Calculated properties

Q: What does PBEsol on r²SCAN+rVV10 geometries give for a substrate-free film of 7 cation layers cut parallel to (0001) from a wurtzite-type AlN crystal (P63mc) (2×2 cell, with 3 × (OH⁻ added on the positive face and H⁺ added on the negative face), doped with 1 Lu for Al per 33 Å² cell, dopants in the outermost cation layer at the polarization's positive face) (remark: not checked against measurements; includes a lasting rearrangement of the host)?
A: The solution energy (taking up rock-salt LuN and giving off wurtzite AlN) is -0.723 eV per Lu.